Simulation summary

* adsorbed hydrogen atom on a ruthenium (10-15) surface already carrying 2.4 cyclopentadienyl ligands per square nanometer, surface cell area 1.69 nm²: r²SCAN+rVV10//rev-vdW-DF2 (remark: the same calculation in rev-vdW-DF2 missed its lab check on clean surfaces; the search may have missed a lower arrangement of the layer; the clean surface's cell may differ in width) adsorption energy penalty vs. the clean surface (positive = weaker binding) 0.05 eV
* cassiterite (tin dioxide), P_Sn, using elemental reference phases for the atomic chemical potentials: r²SCAN with HSE06 band edges (remark: not checked against measurements) defect formation energy E^f for a mid-gap Fermi level 0.27 eV, lowest-formation-energy charge state at midgap 1 e
* e + ReOF2 → O + ReF2+ + 2e (dissociative ionization, gas phase): r²SCAN-D4//ωB97X-D3(BJ) (remark: not checked against measurements) thermochemical reaction threshold ΔE(0 K) 16.05 eV
* F out-diffusion at the Si-terminated tetragonal MoSi2(112) surface, F coverage 4.8 atoms/nm² (4 per cell), most weakly bound atom moving from its most stable subsurface site (depth ≤ 2.15 Å) to its most stable surface site, the rest staying adsorbed: rev-vdW-DF2 (remark: not checked against measurements; a host atom moved far off its site; only for the fall into a nearer minimum, so the whole way out may be far slower; the saddle leads to a state with a displaced host atom) kinetic prefactor (300 °C) 2.2e+13 s⁻¹
* a single Ru adatom on monolayer 1T-HfS2: r²SCAN+rVV10 d_TS(ad–S), shortest, lowest-barrier hop 2.28 Å, transition-state height above the clean surface's topmost atom, for the lowest-barrier hop 0.98 Å, Bader charge in the transition state (TS) of the easiest hop 0.29 e, size of the adatom's Hirshfeld spin moment at the activated state of the easiest hop 1.74 μB
* Ta(NMe2)5 adsorbed on amorphous SiO2 with 4.1 OH per nm², intact molecule, surface coverage 0.69 nm^-2: r²SCAN+rVV10 (remark: one small patch, and a learned potential made the glass; the surface is metastable, as it has a lower form; at best metastable, as a reacted form is lower in r2SCAN+rVV10) adsorbate net charge from Bader analysis 0.11 e, VL shift upon adsorption -0.44 eV
* monoclinic boron carbide (B4C) (space group No. 8), Cl_C, site 2a, first coordination shell 4 × B, average site–B distance 1.56 Å: DD-RSH-CAM nearest-neighbor Cl-B distance (charge state 0) 1.84 Å, off-center distance of the Cl dopant, charge state 0 0.27 Å, nearest-neighbor Cl-B distance (charge state -2) 1.85 Å, off-center distance of the Cl dopant, charge state -2 0.27 Å
* gas-phase reaction SiH3F → SiH2 + HF: transition-state theory on ωB97M(2)//PBE0-D3(BJ) (remark: not checked against measurements) log10 of the high-pressure-limit unimolecular rate constant k∞ in s⁻¹ at 200 °C -26.8, log10 of the high-pressure-limit unimolecular rate constant k∞ in s⁻¹ at 300 °C -19.6, log10 of the high-pressure-limit unimolecular rate constant k∞ in s⁻¹ at 400 °C -14.6
* a-GaZnO (Ga:Zn = 2:1), Zn atom (bonded to 4 O; 3.04 Å from the defect) at an O vacancy (charge +2; the missing O was bonded to 1 Ga and 2 Zn; nearest metals Ga at 1.9 Å, Zn at 2.9 Å, Ga at 2.9 Å, Zn at 3.0 Å and Zn at 3.1 Å): DFT-r2SCAN (remark: not checked against measurements; a learned potential made the glass; without the cell's charged background, about 0.2 eV higher per unit of positive charge; with the core hole its sign may differ) Zn 1s binding energy shift without final-state effects, relative to the Zn average in the defect-free film 0.32 eV, ΔE_B(Zn 1s, initial state) with respect to the same site in the defect-free cell -0.15 eV
* otherwise clean Si(001)-2x1 strained in plane by −1.5%, reaction SiH2* → SiH* + H* (decomposition of an adsorbed fragment; the group's H moves to a surface Si atom that is bonded to its site) bridging neighbouring atoms of two dimers in one row (Si and Si), 2.29 nm² surface cell: transition-state theory on r²SCAN+rVV10 (remark: this method missed its lab check on barriers; a spin crossing wasn't calculated; a state with two lone dangling bonds may have a lower, spin-polarized form) log10 of the rate constant in s⁻¹ at 400 °C 5.7, log10 of the rate constant in s⁻¹ at 600 °C 7.4, log10 of the rate constant in s⁻¹ at 800 °C 8.4, log10 of the rate constant in s⁻¹ at 1000 °C 9.2
* aluminum nitride (AlN), As_N, charge +1, spin 1/2, about C3v symmetry, nucleus: Al with 4 N at 1.86 to 1.93 Å, 4.77 Å from the atom with the most spin, mean of 3 alike: DFT-HSE06 (remark: the isotropic part lacks core polarization) smallest-magnitude principal value of the ²⁷Al hyperfine tensor 3.60 MHz, principal ²⁷Al hyperfine coupling of second-largest magnitude 3.85 MHz, largest-magnitude principal component of A(²⁷Al) 8.05 MHz
* the reaction CH3C(C)O* + O* → CH2C(C)O* + OH* on Mo(110): rev-vdW-DF2 (remark: this method missed its lab check) activation energy relative to the separately adsorbed reactants 1.49 eV